compound & case & functional & remark & activation barrier (from the adsorbed state) [eV] & transition-state energy (relative to the separated reactants) [eV] & reverse barrier (from the adsorbed products) [eV] \\
\hline
α-cristobalite SiO$_2$(101) surface with 4.9 single silanol groups/nm² & reaction O-WF4(OH)* + H2O → O-WF3(OH)2* + HF (co-reactant's ligand exchange; following O-H* + WF6 → O-WF5* + HF and then O-WF5* + H2O → O-WF4(OH)* + HF; the grafted W is bonded to one O of the surface), slab area 1.63 nm² per cell & HSE06-D3(BJ)//r2SCAN+rVV10 & r2SCAN+rVV10 missed its lab check on barriers & 1.36 & 0.53 & 0.77 \\